r2SCAN meta-GGA predicts that Ca$_{2}$SiGeO$_{6}$ (Fm$\bar{3}$m, #225) has an enthalpy of formation of -2.75 eV per atom.
TM predicts that BaMgAgGa (R3m, #160) (remark: doubtful: it includes the strain energy of another functional's geometry) has an enthalpy of formation of -0.21 eV per atom.
DFT (PBEsol) predicts that Ti$_{3}$MoC$_{4}$ (R$\bar{3}$m, #166) has an enthalpy of formation of -0.73 eV per atom.
r2SCAN+SOC gives CaZr$_{5}$N$_{6}$ (C2/m, #12) (remark: doubtful: it includes the strain energy of another functional's geometry) an enthalpy of formation of -1.89 eV per atom.